YTeI [No. 12], gap: HSE06, wavelength: 589, thickness: 500; r2SCAN+D4 with independent particles and HSE06's gap; IPA optical dielectric constant: 6.11